Computed values

## ZrPt2In [Fm-3m]
DFT (r2SCAN) results
density of states within about 0.2 eV of the Fermi level: 0.547 states/eV per atom
mean Fermi velocity: 6.356 10⁵ m/s

## In2SbSe [P4/mmm]
SCAN results
density of states within about 0.2 eV of the Fermi level: 0.321 states/eV per atom
mean Fermi velocity: 10.04 10⁵ m/s

## La2PtCuC [P4/mmm], on the lattice of La2CoCuC
DFT (r2SCAN) results
density of states within about 0.2 eV of the Fermi level: 0.678 states/eV per atom
Drude plasma energy (mean over directions): 4.594 eV
Drude plasma energy (in the basal plane): 3.973 eV
Drude plasma energy (along c): 5.635 eV
resistivity times mean free path, ρλ (mean over directions): 12.13 10⁻¹⁶ Ω m²
resistivity times mean free path, ρλ (in the basal plane): 15.78 10⁻¹⁶ Ω m²

## ZrRu2Si2 [I4/mmm], on the lattice of ZrNi2Si2
DFT (r2SCAN) results
density of states within about 0.2 eV of the Fermi level: 0.605 states/eV per atom
Drude plasma energy (mean over directions): 6.140 eV
Drude plasma energy (in the basal plane): 5.612 eV
Drude plasma energy (along c): 7.079 eV
resistivity times mean free path, ρλ (mean over directions): 7.887 10⁻¹⁶ Ω m²
resistivity times mean free path, ρλ (in the basal plane): 8.728 10⁻¹⁶ Ω m²

## MgY2Rh2 [Immm, #71], under an applied pressure of 6 GPa
N12-SX results
density of states within about 0.2 eV of the Fermi level: 0.382 states/eV per atom

## Cu3Au-type VIr3, under an applied pressure of 9 GPa
rVV10 results
density of states within about 0.2 eV of the Fermi level: 0.568 states/eV per atom
mean Fermi velocity: 4.633 10⁵ m/s

## Li4IrCu [I422, #97]
LAK results
density of states within about 0.2 eV of the Fermi level: 0.261 states/eV per atom

## Zr4PdAg [Cmmm, #65]
optB88-vdW results
density of states within about 0.2 eV of the Fermi level: 0.534 states/eV per atom